Computed values

At the RPA on RPBE's orbitals, for r²SCAN's lowest face level, Tm3CdN (thulium cadmium nitride) [Pm-3m] shows a surface energy by the RPA of 1.30 J/m². According to RPA on RPBE's orbitals, for r²SCAN's lowest face, AlB2-type HfB2 [P6/mmm] has a surface energy by the RPA of 3.30 J/m². At the RPA on RPBE's orbitals, for r²SCAN+rVV10's lowest face level, cubic perovskite SrNbO3 [Pm-3m] shows a surface energy by the RPA of 1.40 J/m². At the RPA on RPBE's orbitals, for r²SCAN's lowest face level, Mg2Ti5C3 (magnesium titanium carbide) [R-3m] shows a surface energy by the RPA of 1.48 J/m². According to RPA on RPBE's orbitals, for r²SCAN's lowest face, Ca3GaGe3 [Imm2] has a surface energy by the RPA of 0.65 J/m². At the RPA on RPBE's orbitals, for r²SCAN+rVV10's lowest face level, La3ZrO [Pm-3m] shows a surface energy by the RPA of 1.08 J/m². At the RPA on RPBE's orbitals, for r²SCAN+rVV10's lowest face level, SrCeN2 [R-3m] shows a surface energy by the RPA of 0.82 J/m². According to RPA on RPBE's orbitals, for r²SCAN's lowest face, CrB-type ThIr has a surface energy by the RPA of 1.40 J/m². According to RPA on RPBE's orbitals, for r²SCAN's lowest face, the Li-Ir-Al compound LiIrAl2 [Fm-3m] has a surface energy by the RPA of 1.46 J/m². According to RPA on RPBE's orbitals, for r²SCAN+rVV10's lowest face, α-NaAlO2 has a surface energy by the RPA of 0.85 J/m². At the RPA on RPBE's orbitals, for r²SCAN+D4's lowest face level, HoB (holmium boride) [Cmcm] shows a surface energy by the RPA of 0.93 J/m². According to RPA on RPBE's orbitals, for r²SCAN's lowest face, γ''-NbNi3 has a surface energy by the RPA of 2.60 J/m². At the RPA on RPBE's orbitals, for r²SCAN's lowest face level, Sc3Te2Se2 [C2/m] shows a surface energy by the RPA of 0.45 J/m². At the RPA on RPBE's orbitals, for r²SCAN's lowest face level, Ta2VC2 (tantalum vanadium carbide) [R-3m] shows a surface energy by the RPA of 2.42 J/m². At the RPA on RPBE's orbitals, for r²SCAN's lowest face level, the Ta-Zn compound TaZn3 [Pm-3m] shows a surface energy by the RPA of 2.25 J/m².